Calculated properties

crystal & case & method & remark & result \\
\hline
m-ZrO2 (010) slab in vacuum (P21/c, 6 cation layers) & biaxial strain ε = -1.5%, bare surfaces & PBEsol on r2SCAN+rVV10 geometries & not checked against measurements & surface energy (mean of both faces, relative to the equally strained crystal) 1.30 J m⁻²; energy above the unstrained bulk P21/c phase 362.0 meV per cation; bulk energy difference ΔE (equally strained parent crystal minus unstrained monoclinic P21/c) 9.0 meV per cation; magnitude of the vacuum-level step across the film 0.00 eV \\
m-Hf0.5Zr0.5O2 (010) slab in vacuum (P21/c, 2 cation layers) & Hf and Zr alternating from plane to plane, clean and uncapped & r2SCAN+rVV10 & not checked against measurements; it may have no barrier to the lower form; only metastable & surface energy (mean of both faces) 2.42 J m⁻²; ΔE vs. bulk monoclinic (P21/c) 2005.5 meV per cation; energy relative to the most stable structure found for this film 1067 meV per cation; magnitude of the vacuum-level step across the film 0.25 eV \\
unsupported 6-cation-layer (001) slab cleaved from ferroelectric o-HfO2 (Pca21) & polar axis ∥ c, O→N substitution on the (+) face and H⁺ added on the (−) face, 1 each per cell (26 Å²) & HSE06 on r2SCAN+rVV10 geometries & not checked against measurements & surface energy (mean of both faces, relative to the crystal and free NH3 and H2O at 0 K) 2.33 J m⁻²; energy above the monoclinic bulk (space group P21/c), with NH3 and H2O referenced to the free molecules at 0 K 706.5 meV per cation; energy of the parent bulk crystal relative to the bulk monoclinic (P21/c) phase 72.4 meV per cation \\